Calculated properties

In3 Ni12 Sn1 (space group P4/mmm) / PBEsol / formation energy from the elements: -0.10 eV atom⁻¹
Ru1 Ta8 (space group I4/mmm) / PET-OMAD-S (machine-learned potential) / formation energy from the elements: -0.13 eV atom⁻¹
C6 Ti2 V3 W1 (space group C2/m) / PBEsol / formation energy from the elements: -0.60 eV atom⁻¹
Cr1 Mg2 N4 Ta1 (space group P2/m) / HSE06 / formation energy from the elements: -1.13 eV atom⁻¹
ordered KTa0.5Nb0.5O3 (space group R3m) / MACE-MPA-0 (machine-learned potential) / formation energy from the elements: -2.71 eV atom⁻¹
ordered Si0.5Ge0.4Sn0.1 (space group Imm2) / HSE06 / formation energy from the elements: 0.06 eV atom⁻¹
F9 Mn1 Ti2 (space group P-3m1) / HSE06 / formation energy from the elements: -3.44 eV atom⁻¹
SeO2 (space group C2/c) / rev-vdW-DF2 (remark: doubtful: it relaxed to a cell whose proportions differ from the given one's by over 8%) / formation energy from the elements: -0.74 eV atom⁻¹ [measured: SeO2 (P42/mbc): formation enthalpy -225.67 kJ/mol (298 K)]
Lu1 Na1 O2 (space group I4_1/amd) / PBEsol / formation energy from the elements: -2.86 eV atom⁻¹
ZrPtSi (space group P-62m) / r2SCAN / formation energy from the elements: -1.18 eV atom⁻¹
Mg2 Pb5 Se2 Te5 (space group R3m) / BEEF-vdW (remark: doubtful: it includes the strain energy of another functional's geometry) / formation energy from the elements: -0.56 eV atom⁻¹
Cd1 Cu2 S3 Se1 Si1 (space group P1) / SevenNet-l3i5 (machine-learned potential) / formation energy from the elements: -0.47 eV atom⁻¹
Cu5 Ta3 (space group P4/mmm) / r2SCAN / formation energy from the elements: 0.12 eV atom⁻¹
C3 Ge4 Pb1 Si6 (space group Cm) / MS1 (remark: doubtful: it includes the strain energy of another functional's geometry) / formation energy from the elements: 0.25 eV atom⁻¹
L12 TiNi3 (space group Pm-3m) / TPSS (remark: doubtful: it includes the strain energy of another functional's geometry) / formation energy from the elements: -0.47 eV atom⁻¹ [measured: TiNi3 (P63/mmc): formation enthalpy -140.3 kJ/mol]
Au2 Cu2 La1 (space group I4/mmm) / r2SCAN / formation energy from the elements: -0.41 eV atom⁻¹
Ni5 O8 (space group F-43m) / r2SCAN (remark: doubtful) / formation energy from the elements: -0.98 eV atom⁻¹
CuCd2AlTe4 (space group I-42m) / MACE-MPA-0+D3(BJ) (machine-learned potential) / formation energy from the elements: -0.29 eV atom⁻¹
ordered ZnSiAs1.5P0.5 (space group C2) / PET-OMat-S (machine-learned potential) / formation energy from the elements: -0.22 eV atom⁻¹
Cd1 P1 Pb1 Sb1 (space group I2_12_12_1) / LDA (remark: doubtful: it includes the strain energy of another functional's geometry) / formation energy from the elements: 0.19 eV atom⁻¹
Ag1 Ti2 Zr2 (space group Cmmm) / LDA (remark: doubtful: it includes the strain energy of another functional's geometry) / formation energy from the elements: 0.02 eV atom⁻¹
Bi2 Sb4 Se1 Te8 (space group P3m1) / r²SCAN+D4 (remark: doubtful: it includes the strain energy of another functional's geometry) / formation energy from the elements: -0.18 eV atom⁻¹
TaGe2 (tantalum digermanide) (space group I4/mmm) / PBEsol / formation energy from the elements: -0.28 eV atom⁻¹
In2 Sn5 (space group R-3m) / PBEsol / formation energy from the elements: 0.00 eV atom⁻¹